Simulation summary

r²SCAN run on cubic RhAsS [P2_13] finished: low-frequency dielectric constant = 20
r²SCAN run on hexagonal Zn2CuCa2P3 [P6_3/mmc] finished: Ca phonon band center = 179 1/cm, Cu phonon band center = 150 1/cm, Zn phonon band center = 137 1/cm, P phonon band center = 267 1/cm
r²SCAN run on hexagonal V3Sr5O13 [P6_3/m] finished: ω_max = 909 1/cm, frequency of the highest longitudinal optical (LO) mode at the Γ point = 906 1/cm, DOS-weighted average phonon frequency ω_av = 340 1/cm, Debye temp. (from avg. phonon frequency) = 653 K, largest frequency gap in the phonon band structure = 357 1/cm, zero-point energy = 63.3 meV/atom
r²SCAN run on tetragonal Sn2Ba3 [P4_32_12] finished: one-dimensional r.m.s. amplitude of vibration of barium atoms at 0 K = 0.045 Å, one-dimensional r.m.s. amplitude of vibration of tin atoms at 0 K = 0.043 Å
r²SCAN run on monoclinic Zn2MoO7Se [P2_1] (remark: signs depend on the cell's orientation) finished: ionic Pockels coefficient r32 = 1.87 pm/V, ionic Pockels coefficient r43 = 0.80 pm/V, ionic Pockels coefficient r52 = 1.03 pm/V, ionic Pockels coefficient r41 = 0.85 pm/V, ionic Pockels coefficient r12 = 0.30 pm/V, ionic Pockels coefficient r63 = 0.67 pm/V
r2SCAN+rVV10 run on trigonal cadmium diiodide [P-3m1], 300 K finished: cubic anharmonic force as a percentage of the harmonic force at classical thermal displacements = 26, percentage contribution of four-phonon processes to the scattering of heat-carrying phonons = 10, coherences' conductivity κ_C as a percentage of total lattice thermal conductivity = 11
r2SCAN+U run on rhombohedral ZrMn3Ba4O12 [R-3m], 600 K finished: lattice component of thermal conductivity (κ_l) = 2.9 W m⁻¹ K⁻¹, phonon thermal conductivity of the isotopically pure crystal = 2.9 W m⁻¹ K⁻¹, lattice contribution to the thermal conductivity with 100 nm grains = 2.4 W m⁻¹ K⁻¹, phononic thermal diffusivity = 0.99 mm²/s, isochoric heat capacity Cv = 2.89 MJ/(m³ K), anharmonic phonon line width in % of frequency (heat-capacity-weighted average) = 3.1
r2SCAN+rVV10 and r2SCAN run on trigonal SrCl2·6H2O [P321] finished: electron–LO-phonon coupling constant α_e = 3.43, electron polaron binding energy E_p = 158 meV, polaron mass for electrons = 0.98 m₀, hole–LO-phonon Fröhlich coupling α_h = 9.29, average LO phonon energy = 44 meV
r2SCAN+U run on orthorhombic CrFeZnO4 [Imma] finished: one-dimensional r.m.s. amplitude of vibration of zinc atoms at 298 K = 0.072 Å, one-dimensional r.m.s. amplitude of vibration of iron atoms at 298 K = 0.067 Å, one-dimensional r.m.s. amplitude of vibration of chromium atoms at 298 K = 0.057 Å, one-dimensional r.m.s. amplitude of vibration of oxygen atoms at 298 K = 0.068 Å
r²SCAN run on quaternary Heusler CoFeMnSi finished: relative volume increase due to zero-point motion = 0.58 % of volume, V(300 K) = 10.87 Å3/atom, ρ(300 K) = 7.55 g/cm3, static bulk modulus B_0 = 236 GPa, K(T = 0 K) = 230 GPa, K(T = 300 K) = 225 GPa
HSE06+SOC run on marcasite-type cobalt diantimonide, electrons in the conduction band finished: Seebeck coefficient at room temperature and a carrier concentration of 1e+18 cm⁻³ = 0 μV/K, Seebeck coefficient at room temperature and a carrier concentration of 1e+19 cm⁻³ = 0 μV/K, Seebeck coefficient at room temperature and a carrier concentration of 1e+20 cm⁻³ = 0 μV/K, Seebeck coefficient at room temperature and a carrier concentration of 1e+21 cm⁻³ = -1 μV/K
r2SCAN+SOC run on Ba3P2S8 [P-3m1], holes finished: maximum PF/τ at room temperature with a Seebeck coefficient of at least 100 μV/K in magnitude = 5.8 ×10¹⁰ W/(m K² s)